Ac4Be3O9 (actinium beryllium oxide) (P21); r2SCAN meta-GGA; rigidity modulus 55 GPa; Young's modulus (Y) 139 GPa
DyCu31O48 (dysprosium copper oxide) (R3); r2SCAN+U; rigidity modulus 90 GPa; Young's modulus (Y) 234 GPa